[r2SCAN+U] copper nickel hafnium oxide CuNiHfO4 in Pc: energy above competing phases = 63 meV/atom
[r²SCAN] MnOs2O6 in C2/m (remark: with spin-orbit coupling): energy above competing phases = 43 meV/atom
[r2SCAN+rVV10] silver tantalum niobium telluride Ag2TaNbTe5 in P-1: energy above competing phases = 39 meV/atom, cohesive energy = 4.09 eV/atom, states at Fermi level = 0.27 per eV per atom
[r2SCAN+U+rVV10] MnNbP2O6 in P-1: energy above competing phases = 91 meV/atom, states at Fermi level = 0.06 per eV per atom
[r2SCAN+U] LuCuO3 in R3c: energy above competing phases = 135 meV/atom
[r²SCAN] PON in C2: energy above competing phases = 221 meV/atom
[r²SCAN] MoCrRh5Pt in Amm2: energy above competing phases = 50 meV/atom, states at Fermi level = 1.04 per eV per atom
[r²SCAN] Ru2WO6 in P21/c: energy above competing phases = 26 meV/atom, states at Fermi level = 0.34 per eV per atom